DFT results

compound  space group  system  theory  remark  result
rutile GeO2  P42/mnm  Ag on Ge's site, charge -1, spin 1, about D2h symmetry, nucleus: O with 3 Ge at 1.87 to 1.90 Å, 4.46 Å from the atom with the most spin, mean of 8 alike  DD-PBE0 on HSE06 geometries  -  isotropic ¹⁷O hyperfine coupling a -1.06 MHz; axial ¹⁷O hyperfine coupling b (A∥ = a + 2b) -0.73 MHz; quadrupole coupling eQVzz/h of ¹⁷O 8.07 MHz; net spin on the atom (in its Voronoi cell) 0.007 electrons
α-cristobalite SiO2(101) surface with 4.9 single silanol groups per nm²  -  band of the twist of NH2 bonded to N and Ru (mixed with the bend of NH bonded to N and Ru; rock of NH2 bonded to N and Ru; one mode per cell) at the reacting site after the step O-Ru(EtCp)* + N2H4 → O-Ru(NHNH2)* + EtCpH (earlier: Ru(EtCp)(dmpd) binds at O-H and loses dmpd as Hdmpd; dmpd = 2,4-dimethylpentadienyl), cell area 1.6 nm²  PBEsol  not checked against measurements; the product may have lower forms  infrared intensity (per cell, field normal to the surface) 4.0 km/mol
amorphous In-Zn-O with In:Zn = 1:3  -  Zn atom (neighbours O at 1.95, 1.99, 2.03 and 2.05 Å; nearest metal Zn at 2.94 Å; 2.12 Å from the defect) at an O vacancy (charge +2; the missing O was bonded to 1 In and 4 Zn; nearest metals Zn at 2.0 Å, Zn at 2.1 Å, Zn at 2.3 Å, In at 2.4 Å and Zn at 3.0 Å)  HSE06 ΔSCF on r²SCAN geometries  not checked against measurements; a learned potential made the glass; includes a lasting rearrangement of the glass; without the cell's charged background, about 0.2 eV higher per unit of positive charge  core-level Zn 2p binding-energy shift (relative to its element's mean in the defect-free film) 0.38 eV
aluminium nitride  -  (B_Al + Sc_Al) complex, charge 0, atom: B with 4 N at 1.62 to 1.72 Å, part of the defect  r2SCAN  -  Bader charge of B (ground state) 2.14 e
amorphous In-Zn oxide (In:Zn = 2:1)  -  O atom (bonded to 1 In and 3 Zn; 3.86 Å from the defect) at interstitial H (charge -1; as a hydroxyl; nearest metals In at 2.4 Å, In at 2.5 Å, Zn at 2.6 Å, In at 2.7 Å and In at 2.8 Å)  LAK on r²SCAN geometries  such values missed their lab check; a learned potential made the glass; it may ionize in a larger cell; metals trap two of the electrons, and in HSE06 such forms are almost never as stable as charge +1; includes a lasting rearrangement of the glass  quadrupole coupling C_Q of ¹⁷O 2.32 MHz
Au  Fm-3m  Ca migration by the vacancy mechanism, on Au's site, paired with a vacancy of Au  r2SCAN  -  Bader charge of Ca (in the lowest state) 1.42 e; magnetic moment of Ca (in the lowest state) 0 μB; relaxation volume (in the lowest state) 1.0 Å³; shortest Ca-Au distance (in the lowest state) 2.90 Å
indium gallium zinc oxide  P2/m, monoclinic  (Mg_Zn + N_O) complex, cation-ordered structure, O site coordinated by 2 Ga + 2 Zn, average distance 2.03 Å, total magnetic moment 1 μB for q = +2 and 0 μB for q = +1, metastable configuration for q = +2  DD-r²SCAN  one charge is never the lowest (negative U); the pair isn't bound at some charges; such values missed their lab check  vertical emission energy if radiative (electron capture at charge +2) 0.81 eV; vertical photoionization energy (electron release from charge +1) 3.93 eV; vertical emission energy if radiative (hole capture at charge +1) 0.15 eV; vertical photoionization energy (hole release from charge +2) 3.27 eV
5-atom Mn nucleus on a Mo(110) substrate  -  putative global minimum, unreacted with the surface  PBEsol  the same calculation in r2SCAN+rVV10 missed its lab check  binding energy per atom against isolated adatoms (positive if bound) 0.39 eV; energy to detach one atom as an isolated adatom 0.51 eV; binding energy per atom against free atoms (positive if bound) 4.09 eV; energy to split into adsorbed clusters of 3 and 2 atoms 0.71 eV